[HSE06+D3(BJ)] C₁₀H₆Cl₂AuI₄N₂ (space group P1̄, No. 2) (remark: doubtful: it includes the strain energy of another functional's geometry): formation energy per atom = 0.03 eV atom⁻¹
[PBEsol] Li₂YSbS₄ (space group I4̄m2, No. 119): formation energy per atom = -1.32 eV atom⁻¹
[HSE06] Pt₃Ag₂Cu₂ (space group C2/m, No. 12): formation energy per atom = -0.06 eV atom⁻¹
[MS2] LaAgSe (space group P4/nmm, No. 129) (remark: doubtful: it includes the strain energy of another functional's geometry): formation energy per atom = -0.88 eV atom⁻¹
[SevenNet-0 (machine-learned potential)] ordered HgSe₀.₈Te₀.₂ (space group R3m, No. 160): formation energy per atom = -0.20 eV atom⁻¹
[HSE06] SrCo₂Ga₅ (space group Immm, No. 71): formation energy per atom = -0.19 eV atom⁻¹
[optB86b-vdW] ThFe₂Si₂ (space group I4/mmm, No. 139) (remark: doubtful: it includes the strain energy of another functional's geometry): formation energy per atom = -0.74 eV atom⁻¹
[vdW-DF] FeSbO₄ (space group I4₁md, No. 109) (remark: doubtful: it includes the strain energy of another functional's geometry): formation energy per atom = -1.25 eV atom⁻¹
[PBEsol] In₂AlGaS₄ (space group P1, No. 1): formation energy per atom = -0.67 eV atom⁻¹
[RPA@r2SCAN] K2CN2 (space group C2/m): formation energy per atom = -0.52 eV atom⁻¹
[SevenNet-l3i5 (machine-learned potential)] Tl₂SnCl₆ (space group Fm3̄m, No. 225): formation energy per atom = -1.07 eV atom⁻¹
[MACE-MPA-0 (machine-learned potential)] Rb₂CdGeTe₄ (space group I4̄2m, No. 121): formation energy per atom = -0.61 eV atom⁻¹
[PBEsol] Pb₃TaZr₂O₉ (space group P3̄m1, No. 164): formation energy per atom = -2.41 eV atom⁻¹
[PBEsol] CrNi₆Sn (space group P4/mmm, No. 123): formation energy per atom = -0.11 eV atom⁻¹
[LDA] RbReF₆ (space group Fm3̄m, No. 225) (remark: doubtful: it includes the strain energy of another functional's geometry): formation energy per atom = -2.54 eV atom⁻¹
[rev-vdW-DF2] Pb3Cd2S5 (space group R3m): formation energy per atom = -0.63 eV atom⁻¹
[MS2] TlSbF₆ (space group R3̄m, No. 166), relaxed from R3̄m: formation energy per atom = -2.18 eV atom⁻¹
[PET-OMAD-S (machine-learned potential)] LaCu₅ (space group F4̄3m, No. 216): formation energy per atom = -0.04 eV atom⁻¹ [measured: LaCu5 (P6/mmm): formation enthalpy -75.7 kJ/mol (298 K)]
[PET-OMAD-S (machine-learned potential)] PtCu15 (space group P-6m2): formation energy per atom = -0.03 eV atom⁻¹
[PBEsol] NaSnF₂Cl (space group P2₁/m, No. 11): formation energy per atom = -2.11 eV atom⁻¹
[SevenNet-l3i5 (machine-learned potential)] IrSnTe (space group P2₁/c, No. 14): formation energy per atom = -0.36 eV atom⁻¹
[PBEsol] Zr₂Ta₃NbN₂ (space group P4mm, No. 99): formation energy per atom = -0.95 eV atom⁻¹
[HSE06] ScNbNi4Al2 (space group P-6m2): formation energy per atom = -0.54 eV atom⁻¹
[AM05] V₃Zn (space group Pm3̄m, No. 221): formation energy per atom = 0.07 eV atom⁻¹
[TM] AlGaB4 (space group Fmm2) (remark: doubtful: it includes the strain energy of another functional's geometry): formation energy per atom = 0.10 eV atom⁻¹
[r2SCAN+rVV10] Cu₂CdSnO₄ (space group C2, No. 5) (remark: doubtful: it includes the strain energy of another functional's geometry): formation energy per atom = -0.87 eV atom⁻¹
[PBEsol] Cr₂Pt₃ (space group I4/mmm, No. 139): formation energy per atom = -0.20 eV atom⁻¹
[SCAN] Ba2Al2P2O (space group I4/mmm) (remark: doubtful: it includes the strain energy of another functional's geometry): formation energy per atom = -1.30 eV atom⁻¹
[PBEsol] AlPd6Te (space group P4/mmm): formation energy per atom = -0.43 eV atom⁻¹
[MS-PBEl] Y₄AsSb₂Se (space group P2/m, No. 10): formation energy per atom = -1.49 eV atom⁻¹
[r²SCAN] L-Mg₂NF: formation energy per atom = -2.07 eV atom⁻¹
[r²SCAN] YAlB2O6 (space group R-3): formation energy per atom = -3.21 eV atom⁻¹